Simulation summary

compound	symmetry	theory	incompressibility [GPa]
CoSc7Cl12	R-3	r2SCAN+rVV10	31
ZnLa3O6	Cmc2_1	r2SCAN meta-GGA	110
Zr4Sb3	I-43d	r2SCAN meta-GGA	111
Mg3Ca	Fm-3m	r2SCAN meta-GGA	32
WAl6Lu17O36	P1	r2SCAN meta-GGA	178
Hf3N	R-3c	r2SCAN+rVV10	163
La5RhSb2	Pnma	r2SCAN+rVV10	55
Cu4Al3	R-3	r2SCAN meta-GGA	142